First-principles data

We ran PBE+D3(BJ) on hexagonal InGaS$_2$ (P$\bar{6}$m2, #187) and found that its hole eff. mass (directional harmonic avg.) is 0.350 m_0, its Hill shear modulus is 18.07 GPa, its isotropic Young's modulus in the Voigt–Reuss–Hill (VRH) scheme is 45.49 GPa, its single-crystal elastic constant C11 is 87.87 GPa and its single-crystal elastic constant C12 is 26.13 GPa.
We ran DFT (r2SCAN) on Pb2ZrSnO6 (Amm2) and found that its hole eff. mass (directional harmonic avg.) is 0.676 m_0.
We ran DFT (r2SCAN) on TiRuO3 (R-3) (remark: doubtful) and found that its hole eff. mass (directional harmonic avg.) is 2.770 m_0.
When hexagonal Na$_2$Be$_3$S$_4$ (P$\bar{6}$m2, #187) (under biaxial strain of -1.2% in the (0001) plane) is calculated with rSCAN (remark: doubtful), the hole eff. mass (directional harmonic avg.) is 0.704 m_0.
We ran TASK on rhombohedral Zr$_3$Si$_3$N$_8$ (R3, #146) and found that its hole eff. mass (directional harmonic avg.) is 1.698 m_0.
We ran DFT-PBE on monoclinic Ga$_4$B$_3$P$_7$ (Cm, #8) (-1.5% axial strain in the [001] direction) (remark: doubtful) and found that its hole eff. mass (directional harmonic avg.) is 0.268 m_0.
When monoclinic Ti$_3$GeO$_8$ (P2, #3) (at the lattice parameters of Sn$_3$GeO$_8$) is calculated with PBEsol+U, the hole eff. mass (directional harmonic avg.) is 2.116 m_0.
When orthorhombic Ga$_3$AlP$_4$ (Amm2, #38) (under 4.5 GPa) is calculated with rSCAN, the hole eff. mass (directional harmonic avg.) is 0.264 m_0.
We ran r2SCAN+D3(BJ)-ATM on rhombohedral ZrSn$_3$S$_8$ (R$\bar{3}$m, #166) (uniaxially strained by +1.6% along [0001], zero transverse strain) (remark: doubtful) and found that its hole eff. mass (directional harmonic avg.) is 0.873 m_0.
When rhombohedral AuSbSSe (R3m, #160) (under 3 GPa) is calculated with rSCAN, the hole eff. mass (directional harmonic avg.) is 0.559 m_0.
We ran DFT-PBE on vacancy-ordered double perovskite cesium chlorostannate (remark: doubtful) and found that its hole eff. mass (directional harmonic avg.) is 2.017 m_0.
We ran DFT-PBEsol on rhombohedral RbLiTaNbO$_6$ (R3m, #160) and found that its hole eff. mass (directional harmonic avg.) is 1.564 m_0.